Calculated properties

formula & system & theory & Si-P Wiberg bond order (bond to the leaving group) & intrinsic atomic orbital (IAO) charge on the Si center [e] & IAO charge q(P) of the leaving atom [e] \\
\hline
intermediate in the aqueous cleavage of the Si-P bond of SiH2(OH)-PH2 (a cluster model of phosphorus-doped silicon) by acid hydrolysis with H3O⁺ & 3 further explicit waters, etchant at 1 mol/L, direct path with no adduct; at this point: with the bond whole & ωB97M-V/SMD//B3LYP-D4 & 0.78 & 1.10 & 0.39 \\
second intermediate in the aqueous cleavage of the Si-P bond of SiH2(OH)-PH2 (a cluster model of phosphorus-doped silicon) by water (helped by H3PO4) & 3 further explicit waters, etchant at 1 mol/L, associative path; at this point: adduct & ωB97M-V/SMD//B3LYP-D4 & 0.49 & 1.21 & 0.26 \\